## ZnBiI (No. 63), +0.8% uniaxial deformation along [001]
r2SCAN+D3(BJ) results
remark: doubtful: the gap is so narrow that the bands may be crossed or inverted
computed E_g^dir: 0.135 eV